Relaxed structures from a DFT study of Al on Si's site next to Cl on C's site in SiC (P63mc); 4H polytype, on the C site with 4 Si at 1.88 to 1.90 Å and the Si site with 4 C at 1.88 to 1.89 Å

They can include metastable forms, forms that only their symmetry keeps from distorting, and reference structures, such as a clean host or a free molecule. Many lattices were held, and may come from another functional. Learned potentials proposed many of the starting structures, and made any amorphous part.

A supercell with the defect (1 Al, 79 C, 1 Cl and 79 Si atoms, charge -2), relaxed in r2SCAN:
160
Lattice="-6.1558 10.6622 0 7.6948 -2.6655 -10.0772 -12.3116 -5.3311 0" pbc="T T T"
Si -3.134 -5.366 -10.073
Si -0.011 -5.325 -10.074
Si -6.163 -0.002 -10.068
Si 0.004 -0.003 -10.072
Si -4.62 2.666 -10.064
Si -1.534 2.665 -10.073
Si -3.078 5.333 -10.07
Si 0.014 5.345 -10.072
Si -4.611 -6.22 -8.284
C -6.216 -5.296 -8.19
C -3.009 -5.292 -8.173
C -7.7 -2.66 -8.188
C -4.625 -2.67 -8.193
C -1.53 -2.655 -8.196
C 1.543 -2.665 -8.188
C 4.619 -2.658 -8.196
C -9.233 -0.003 -8.195
C -6.162 0.002 -8.182
C -3.084 -0.003 -8.187
C 0.002 0.004 -8.186
C 3.07 0 -8.194
C -10.77 2.592 -8.193
C -7.694 2.665 -8.202
C -4.618 2.667 -8.18
C -1.539 2.665 -8.185
C 1.542 2.66 -8.198
C -6.139 5.334 -8.192
C -3.069 5.336 -8.184
C 0 5.33 -8.189
Si -6.167 -3.551 -7.564
Si -0.003 -3.554 -7.561
Si -3.069 -3.536 -7.554
Si -4.627 -0.892 -7.557
Si -1.539 -0.886 -7.564
Si 1.536 -0.888 -7.564
Si 4.612 -0.879 -7.567
Si -9.232 1.773 -7.557
Si -6.161 1.777 -7.551
Si -3.079 1.775 -7.558
Si 0.002 1.78 -7.56
Si 3.078 1.777 -7.563
Si -7.675 4.442 -7.551
Si -4.607 4.448 -7.555
Si 1.542 4.438 -7.565
Si -3.072 7.113 -7.557
Si 0.004 7.107 -7.556
Si -7.705 -0.886 -7.55
Si -1.531 4.443 -7.547
C -7.727 -6.217 -5.658
C -9.238 -3.558 -5.665
C -6.169 -3.519 -5.656
C -3.079 -3.435 -5.691
C -10.771 -0.929 -5.691
C -7.714 -0.883 -5.655
C -4.637 -0.876 -5.665
C -1.533 -0.862 -5.67
C 1.526 -0.891 -5.669
C -12.372 1.77 -5.686
C -9.171 1.773 -5.689
C -6.147 1.768 -5.658
C -3.077 1.776 -5.667
C -0.001 1.778 -5.667
Cl -10.836 4.42 -5.671
C -7.597 4.395 -5.69
C -4.585 4.445 -5.662
C -1.524 4.437 -5.66
C -6.159 7.111 -5.664
C -3.08 7.113 -5.662
Si -3.089 0.002 -5.052
Si -7.721 -2.632 -5.032
Si -4.609 -2.64 -5.033
Si -1.537 -2.628 -5.048
Si -12.261 0.002 -5.007
Si -9.291 0.012 -4.998
Si -6.172 0.002 -5.039
Si -0.005 0.012 -5.043
Si 3.044 0.003 -5.039
Si -7.677 2.666 -5.037
Si -4.612 2.663 -5.042
Si -1.538 2.669 -5.044
Si 1.535 2.663 -5.045
Si -6.124 5.321 -5.045
Si -3.051 5.329 -5.039
Al -9.004 5.469 -4.951
Si -4.619 7.993 -5.04
Si -1.543 7.991 -5.028
Si -6.397 -5.183 -4.934
Si -10.77 1.992 -4.78
C -9.237 -5.337 -3.161
C -10.773 -2.666 -3.157
C -6.154 -0.001 -3.151
C -3.089 -0.008 -3.171
C -0.001 -0.001 -3.162
C -4.617 2.666 -3.155
C -1.545 2.654 -3.161
C -3.081 5.333 -3.154
C -7.694 8.001 -3.152
C -4.617 7.996 -3.155
C -7.699 -2.672 -3.146
C -4.621 -2.664 -3.143
C -12.354 -0.026 -3.131
C -9.199 -0.031 -3.114
C -13.85 2.663 -3.143
C -10.776 2.695 -3.066
C -7.699 2.662 -3.141
C -12.331 5.344 -3.117
C -6.155 5.332 -3.148
C -9.227 5.341 -3.04
Si -10.776 0.857 -2.576
Si -10.77 -4.445 -2.53
Si -7.721 -4.43 -2.494
Si -12.324 -1.776 -2.523
Si -9.229 -1.783 -2.496
Si -6.162 -1.774 -2.515
Si -3.078 -1.776 -2.519
Si -13.854 0.875 -2.509
Si -7.692 0.878 -2.507
Si -4.618 0.887 -2.528
Si -1.552 0.878 -2.54
Si -15.392 3.552 -2.519
Si -12.314 3.551 -2.498
Si -9.232 3.565 -2.492
Si -6.157 3.551 -2.519
Si -3.075 3.554 -2.518
Si -10.763 6.225 -2.496
Si -7.687 6.227 -2.486
Si -4.616 6.217 -2.521
Si -6.154 8.887 -2.516
C -10.737 -4.464 -0.667
C -12.309 -1.742 -0.662
C -1.575 0.865 -0.674
C -9.241 -1.789 -0.621
C -6.155 -1.776 -0.622
C -13.853 0.894 -0.617
C -10.77 0.879 -0.629
C -7.693 0.889 -0.615
C -4.621 0.888 -0.631
C -9.228 3.548 -0.599
C -15.387 3.551 -0.628
C -12.317 3.556 -0.608
C -6.152 3.553 -0.626
C -3.067 3.55 -0.635
C -13.848 6.222 -0.613
C -10.78 6.222 -0.605
C -7.681 6.228 -0.601
C -4.612 6.22 -0.627
C -9.234 8.88 -0.624
C -6.151 8.894 -0.637
Si -12.311 -5.266 -0.008
Si -13.789 -2.703 -0.011
Si -12.306 0.001 -0.015
Si -9.243 -0.011 -0.008
Si -6.158 0.002 -0.001
Si -3.081 0 -0.016
Si -10.771 2.648 -0.003
Si -4.603 2.669 -0.01
Si -15.39 5.328 -0.008
Si -6.146 5.329 -0.001
Si -3.073 5.321 -0.004
Si -4.624 8.003 -0.005
